Simulation summary

disordered RuO2 on Ru(0001) with an OH density of 3.8 nm⁻² (ruthenium native-oxide model), reaction MoCl5 → MoCl4* + Cl* at a full inhibitor layer of aniline (bound by aniline + OH* → C6H6N* + H2O; 3.8 per nm²), surface cell area 1.57 nm², p = 10 Pa
functional: transition-state theory on r2SCAN+rVV10
remark: not checked against measurements; from a constrained structure, not a true saddle; its electronic state is in doubt; one patch of a glass that a learned potential made; the adsorbed precursor is ionized, so this holds only at about one per cell; the top may be a constrained point on the way into the layer; with estimated vibrations
log10 of the prefactor of the reaction from the adsorbed state in s⁻¹ (400 °C): 12.2
log10 of the rate constant of the reaction from the adsorbed state in s⁻¹ (400 °C): 5.1

clean (111) surface of copper, dicarbonyl(cyclopentadienyl)cobalt adsorbed on a full inhibitor layer of acetic acid (bound by AcOH → C2H3O2* + ½ H2; 6.7 per nm²), surface cell area 1.48 nm², p = 10 Pa
functional: transition-state theory on rev-vdW-DF2//r2SCAN+rVV10
remark: not checked against measurements; with estimated vibrations
log10 of the equilibrium fractional coverage by the intact molecule, ignoring reactions (250 °C): -10.4

amorphous HfO2 with 6.7×10¹⁴ OH/cm², reaction [C6H5FN]* + HfCl4 → Cl* + [C6H5FN]HfCl3 at a full inhibitor layer of FC6H4NH2 (bound by FC6H4NH2 + OH* → C6H5NF* + H2O; 3.3 per nm²), less one molecule per cell,, slab cell with a surface area of 1.19 nm²
functional: ωB97M-V//r2SCAN+rVV10
remark: not checked against measurements; in the adsorbed product the ligand only bridges to the surface; one patch of a glass that a learned potential made
reaction energy (from the separated reactants to the adsorbed products): -1.59 eV

Si(100)-(2×1), with one H on each dimer atom, reaction MoO2(acac)2 → MoC10H14O5* + O* (MoO2(acac)2 = bis(acetylacetonato)dioxomolybdenum), 2.36 nm² cell, gas at 10 Pa
functional: transition-state theory on rev-vdW-DF2//r2SCAN+rVV10
remark: this method missed its lab check on sticking probabilities; other bonds change too
log10 of the reverse rate constant in s⁻¹ (250 °C): 1.3

clean (110) surface of tungsten, reaction Zr(NMe2)4 → Zr(NMe2)3* + NMe2* (Zr(NMe2)4 = tetrakis(dimethylamido)zirconium) at a full inhibitor layer of aniline (bound by aniline → C6H6N* + ½ H2; 2.7 per nm²), slab cell with a surface area of 1.48 nm²
functional: rev-vdW-DF2//r2SCAN+rVV10
remark: not checked against measurements; an unconfirmed saddle
transition-state energy (relative to the separated reactants): 1.32 eV
activation barrier (from the adsorbed state): 2.17 eV
shift of the transition-state energy by the inhibitor (inhibited less uninhibited surface, each at its best site): 4.48 eV

clean (100)-oriented TiN surface, Mo(CO)6 adsorbed on a full inhibitor layer of bis(dimethylamino)dimethylsilane (bound by SiMe2(NMe2)2 → SiC4H12N* + C2H6N*; 1.1 per nm²), less one molecule per cell,, surface cell area 1.78 nm², p = 10 Pa
functional: transition-state theory on rev-vdW-DF2//r2SCAN+rVV10
remark: not checked against measurements; its electronic state is in doubt; with estimated vibrations
log10 of the equilibrium fractional coverage by the intact molecule, ignoring reactions (250 °C): -2.6

amorphous SiO2 with 4.1×10¹⁴ OH/cm², H2O adsorbed on a full inhibitor layer of trimethoxy(phenyl)silane (bound by SiPh(OMe)3 + H* → SiC8H11O2* + CH4O; 2.1 per nm²), slab cell with a surface area of 1.45 nm²
functional: r2SCAN+rVV10
remark: one patch of a glass that a learned potential made; the slab has a lower form
change in the cell's dipole moment on adsorption (positive if its positive end points outward): 0.08 e Å
zero-point correction to the adsorption energy: 0.12 eV
harmonic entropy of adsorption (250 °C, 1 bar): -153 J/(mol K)

amorphous Al2O3 with 7.2×10¹⁴ OH/cm², reaction O-H* + GaCl3 → O-GaCl2* + HCl at a full inhibitor layer of aniline (bound by aniline + OH* → C6H6N* + H2O; 4.5 per nm²), less one molecule per cell,, slab cell with a surface area of 1.11 nm²
functional: rev-vdW-DF2//r2SCAN+rVV10
remark: not checked against measurements; one patch of a glass that a learned potential made; the slab has a lower form
transition-state energy (relative to the separated reactants): -0.13 eV
activation barrier (from the adsorbed state): 0.89 eV
shift of the transition-state energy by the inhibitor (inhibited less uninhibited surface, each at its best site): 0.53 eV
reaction energy (from the separated reactants to the adsorbed products): -0.53 eV
reaction energy (from the separated reactants to the separated products): -0.11 eV